Computed values

Calculations on substitutional Pd on the Mo site (PdMo) in 2H-MoSe2 (space group P63/mmc) with DD-RSH-CAM yield a distance from the Pd atom to its nearest neighbour, Se (charge -2) of 2.40 Å and a displacement of the Pd atom from the lattice site (charge -2) of 0.63 Å.
With HSE06 hybrid DFT, we obtain for an adatom of Pd on free-standing monolayer 1T-ZrSe2 (remark: such sites, shapes and spins missed their lab check) a distance from the Pd atom to its nearest neighbour, Se (charge +2) of 2.47 Å, a height of the Pd atom above the sheet's outer atomic plane (charge +2) of 1.07 Å, a Bader charge of the Pd atom (charge +2) of 0.20 e, a net spin moment (charge +1) of 1 μB, a distance from the Pd atom to its nearest neighbour, Se (charge +1) of 2.48 Å and a height of the Pd atom above the sheet's outer atomic plane (charge +1) of 1.12 Å.